Calculated properties

## Sn2HfF8, Ga substituting for Sn in a sheet, 1 in 8
HISS results
remark: doubtful
electron affinity (EA): 2.88 eV